Calculated properties

r2SCAN meta-GGA gives a (110)-oriented pyrite-type magnesium dioxide surface (6.8 Å slab) an IP of 5.47 eV.
r2SCAN meta-GGA gives a (010)-oriented Cr4Ni surface (space group Fmmm) (3.9 Å slab) a nearest-neighbor distance averaged over all atoms of 2.277 angstrom, a slab thickness d between the centres of the outermost atoms of 1.939 angstrom and a smallest interatomic separation of 2.195 angstrom.
HISS gives a (11-20)-oriented Au3Pt surface (space group P-6m2) (5.6 Å slab) (remark: doubtful: it includes the strain energy of another functional's geometry) a specific surface energy of 1.32 J/m2.
DFT-LDA gives a neutral Mo-on-Cu antisite in MoNiCu (space group P-6m2) (36-atom cell, from the pure elements) (remark: doubtful: it includes the strain energy of another functional's geometry) a formation enthalpy of 1.18 eV.
r2SCAN meta-GGA predicts that a neutral nitrogen vacancy (VN) in Al2Ga2NP3 (space group R3m) (32-atom host supercell) has a maximum host-atom displacement Δr_max of 0.769 angstrom.
HISS gives AgF6FrSn (space group P312) a B_0 of 20 GPa.
r²SCAN+rVV10 predicts that Pb2CdS2Se (space group I4/mmm) has an enthalpy of formation of -0.70 eV/atom.
SG4 predicts that a (110)-oriented ordered RuGe0.25Si0.75 surface (space group P4/mmm) (10.4 Å slab) (remark: doubtful: it includes the strain energy of another functional's geometry) has a specific surface energy of 1.94 J/m2.